Calculated properties

Compound & Symmetry & Theory & Result \\
\hline
LiMn2O12P3 & P-1, #2 & r2SCAN+U & Bader partial charge averaged over Li sites 0.91 e; Bader partial charge averaged over Mn sites 2.16 e; Bader partial charge averaged over P sites 3.89 e; Bader partial charge averaged over O sites -1.41 e \\
K4HfS4 & P-1 & r2SCAN+rVV10 & Bader partial charge averaged over K sites 0.82 e; Bader partial charge averaged over Hf sites 2.09 e; Bader partial charge averaged over S sites -1.34 e \\
Ca4P2Te & I-42d, #122 & r2SCAN+rVV10 & Bader partial charge averaged over Ca sites 1.41 e; Bader partial charge averaged over P sites -2.06 e; Bader partial charge averaged over Te sites -1.51 e \\
Ag3In8Sr3 & Immm, #71 & DFT-r2SCAN & Bader partial charge averaged over Sr sites 1.35 e; Bader partial charge averaged over Ag sites -0.43 e; Bader partial charge averaged over In sites -0.34 e \\
AlLa2Si & Pmc21, #26 & DFT-r2SCAN & Bader partial charge averaged over La sites 1.20 e; Bader partial charge averaged over Al sites -0.25 e; Bader partial charge averaged over Si sites -2.16 e \\
CoAlAm3S7 & P63 & DFT-r2SCAN & Bader partial charge averaged over Co sites 0.78 e; Bader partial charge averaged over Al sites 2.36 e; Bader partial charge averaged over Am sites 1.74 e; Bader partial charge averaged over S sites -1.19 e \\
PdTaZn2 & P4/mmm, #123 & DFT-r2SCAN & Bader partial charge averaged over Ta sites 0.55 e; Bader partial charge averaged over Pd sites -0.51 e; Bader partial charge averaged over Zn sites -0.02 e \\
Np3O12Tl2Zn & P-1, #2 & r2SCAN+U & Bader partial charge averaged over Tl sites 0.85 e; Bader partial charge averaged over Zn sites 1.47 e; Bader partial charge averaged over Np sites 2.94 e; Bader partial charge averaged over O sites -1.00 e \\
C14H32I4P2Se2 & P-1, #2 & r2SCAN+rVV10 & Bader partial charge averaged over C sites -0.26 e; Bader partial charge averaged over H sites 0.04 e; Bader partial charge averaged over P sites 1.93 e; Bader partial charge averaged over Se sites -0.33 e; Bader partial charge averaged over I sites -0.18 e \\
CaHgSi & Cmcm & DFT-r2SCAN & Bader partial charge averaged over Ca sites 1.38 e; Bader partial charge averaged over Hg sites -0.48 e; Bader partial charge averaged over Si sites -0.90 e \\
CaZrTaIr2 & I-4m2 & DFT-r2SCAN & Bader partial charge averaged over Ca sites 1.41 e; Bader partial charge averaged over Zr sites 1.55 e; Bader partial charge averaged over Ta sites 1.12 e; Bader partial charge averaged over Ir sites -2.04 e \\
CrH6K3O6 & R-3c, #167 & r2SCAN+U & Bader partial charge averaged over K sites 0.86 e; Bader partial charge averaged over Cr sites 1.89 e; Bader partial charge averaged over O sites -1.25 e; Bader partial charge averaged over H sites 0.51 e \\
Ga3La2Pd4 & Cmce, #64 & DFT-r2SCAN & Bader partial charge averaged over La sites 1.49 e; Bader partial charge averaged over Pd sites -0.83 e; Bader partial charge averaged over Ga sites 0.11 e \\
Br6CoKSc & C2, #5 & r2SCAN+U+rVV10 & Bader partial charge averaged over K sites 0.86 e; Bader partial charge averaged over Co sites 1.16 e; Bader partial charge averaged over Sc sites 1.93 e; Bader partial charge averaged over Br sites -0.66 e \\
CsAsSe2 & P21/c & r2SCAN+rVV10 & Bader partial charge averaged over Cs sites 0.80 e; Bader partial charge averaged over As sites 0.46 e; Bader partial charge averaged over Se sites -0.63 e \\
SrCu8As4 & I4/m & DFT-r2SCAN & Bader partial charge averaged over Sr sites 1.47 e; Bader partial charge averaged over Cu sites 0.18 e; Bader partial charge averaged over As sites -0.72 e \\
TaW3Mo4 & Immm & DFT-r2SCAN & Bader partial charge averaged over Ta sites 0.68 e; Bader partial charge averaged over W sites -0.23 e; Bader partial charge averaged over Mo sites 0.00 e \\
AuHfPt & I4mm, #107 & DFT-r2SCAN & Bader partial charge averaged over Hf sites 1.95 e; Bader partial charge averaged over Pt sites -1.11 e; Bader partial charge averaged over Au sites -0.83 e \\
AsPO5 & C2/c & DFT-r2SCAN & Bader partial charge averaged over As sites 3.02 e; Bader partial charge averaged over P sites 3.91 e; Bader partial charge averaged over O sites -1.39 e \\
LaNiPdSbAs & P4/nmm & DFT-r2SCAN & Bader partial charge averaged over La sites 1.59 e; Bader partial charge averaged over Ni sites -0.16 e; Bader partial charge averaged over Pd sites -0.57 e; Bader partial charge averaged over Sb sites -0.26 e; Bader partial charge averaged over As sites -0.60 e \\
Br5ClCs2Mo & Fmm2, #42 & r2SCAN+U+rVV10 & Bader partial charge averaged over Cs sites 0.86 e; Bader partial charge averaged over Mo sites 1.79 e; Bader partial charge averaged over Br sites -0.58 e; Bader partial charge averaged over Cl sites -0.61 e \\
La2Ni3 & Cmce, #64 & DFT-r2SCAN & Bader partial charge averaged over La sites 1.12 e; Bader partial charge averaged over Ni sites -0.75 e \\
Na2BiInS4 & P2/m & DFT-r2SCAN & Bader partial charge averaged over Na sites 0.86 e; Bader partial charge averaged over Bi sites 1.39 e; Bader partial charge averaged over In sites 1.45 e; Bader partial charge averaged over S sites -1.14 e \\
C2GaNb3 & P63/mmc, #194 & DFT-r2SCAN & Bader partial charge averaged over Nb sites 1.43 e; Bader partial charge averaged over Ga sites -0.63 e; Bader partial charge averaged over C sites -1.84 e \\